Formula & Space group & System & Functional & Result \\
\hline
Mg₃PtPd₂ & P4/mmm & (101)-oriented surface, film thickness 11.5 Å & PBEsol & electron work function 3.7 eV \\
Ta₅Fe & P4/mmm & - & r2SCAN & electronic DOS in a window of about ±0.2 eV centered on the Fermi energy 0.823 states/eV per atom; near-EF spin polarization 6.84 %; largest local spin magnetic moment μ_spin 1.578 μ_B \\